Computed values

Compound  Space group  System  Functional  Remark  Result
TaNi5  P4/mmm  -  PBEsol+SOC  -  DOS near E_F (about ±0.2 eV) 0.969 states/eV per atom; maximum local spin moment 0.440 μ_B; max. abs. orbital moment on a single atom 0.035 μ_B
tetragonal In2GaFe5  P4/mmm, tetragonal  P = 20 GPa  r2SCAN meta-GGA  -  DOS near E_F (about ±0.4 eV) 0.647 states/eV per atom; DOS spin polarization near E_F -46.45 %; maximum local spin moment 2.836 μ_B
Hf2CN  C2/m  at 4.5 GPa  N12  -  volume 11 Å³/atom
tetragonal Mo3Ti5  P4/mmm, tetragonal  -  r2SCAN meta-GGA  -  DOS near E_F (about ±0.4 eV) 1.410 states/eV per atom
tetragonal AlNi2Mg  P4/mmm, tetragonal  -  GGA-PBEsol  -  DOS near E_F (about ±0.2 eV) 0.515 states/eV per atom; avg. Fermi velocity v_F 4.845 10⁵ m/s; arithmetic mean of the Voigt and Reuss shear moduli 53.14 GPa; Hill Young's modulus E_H 139.2 GPa; single-crystal elastic constant C11 164.4 GPa; single-crystal elastic constant C12 98.77 GPa
InGa5P2As4  Pm  -1.2% biaxial strain in the (001) plane  GFN1-xTB (tight binding)  -  elastic strain energy 2.811 meV/atom; average in-plane stress (σ_xx + σ_yy)/2 (tensile > 0) -1.614 GPa
hexagonal RuHfGe  P-6m2, hexagonal  -  revTPSS  -  calculated energy band gap 0.0 eV
cubic ZnMgSc6O2  Fm-3m, cubic  (110) plane strained biaxially by -0.8%  HSE06 hybrid DFT  -  volume 17 Å³/atom
tetragonal In4PSb3  I-42m, tetragonal  -  SOGGA  -  B_0 49 GPa
TiIrCo4  F-43m  +2.4% uniaxial strain along [001]  MS-B86bl  doubtful  DOS near E_F (about ±0.2 eV) 0.909 states/eV per atom; DOS spin polarization near E_F -48.45 %; maximum local spin moment 1.658 μ_B
trigonal SnHf4S7Se3  P3m1, trigonal  -  r2SCAN+D3(BJ)  -  average electron effective mass 0.50 mₑ
tetragonal pentatungsten trisilicide  I4/mcm, tetragonal  P = 6 GPa  r2SCAN meta-GGA  -  volume 14 Å³/atom
tetragonal In2CaSb  P4/mmm, tetragonal  -  GGA-PBEsol  -  DOS near E_F (about ±0.2 eV) 0.440 states/eV per atom
monoclinic Fe9Ge  C2/m, monoclinic  +2.4% strain along [001], no Poisson relaxation  GGA-PBEsol  -  average distance from each atom to its closest neighbor 2.424 angstrom; shortest Fe–neighbor distance in the first coordination shell 2.412 angstrom; first-shell Fe bond distance (max.) 2.931 angstrom
orthorhombic Al4CuNiRh2  Amm2, orthorhombic  P = 10 GPa  r2SCAN meta-GGA  -  DOS near E_F (about ±0.2 eV) 0.349 states/eV per atom
Zn4Hg2S5Se  P3m1  -  HSEsol  -  calculated energy band gap 0.8 eV